Calculations on the reaction MoOF4 → MoOF3* + F* on hydroxylated ($\bar{1}$11) surface of monoclinic ZrO$_{2}$, with 4.5 bridging OH groups per nm² (surface cell area 1.33 nm²) with ωB97M-V//r²SCAN+rVV10 (remark: r2SCAN+rVV10 missed its lab check on barriers; includes a rearrangement of the surface) yield an activation barrier relative to the adsorbed state of 1.58 eV.